First-principles data

When a Ga atom (with a share of the trapped electrons; neighbours O at 1.84, 1.87 and 1.89 Å; nearest metal In at 2.82 Å; 1.68 Å from the defect) at an O vacancy (charge 0; the missing O was bonded to 1 In and 2 Ga; nearest metals Ga at 1.7 Å, In at 1.9 Å, Ga at 2.4 Å, In at 3.3 Å and Ga at 3.4 Å) in amorphous InGaZnO$_4$ quenched at 3 K/ps is calculated with r2SCAN ΔSCF (remark: not checked against measurements; a learned potential made the glass), the Ga 2p BE shift vs. mean Ga BE of the defect-free film is -0.41 eV.